DFT results

Within rev-vdW-DF2, the band of the Si-O stretch of OH bonded to Si (mixed with the motion of the slab's own bonds; the highest in wavenumber of 3 such; one mode per cell) at the reacting site after the step O-H* + Si(nPr)(OMe)3 → O-Si(OMe)3* + C3H8 on (101) surface of α-cristobalite SiO2 with 4.9 Q³ silanols/nm² (in-plane cell area of 1.6 nm²) (remark: such values missed their lab check in r2SCAN+rVV10; the product may have lower forms) is found to have a harmonic normal-mode frequency of 982 cm^-1.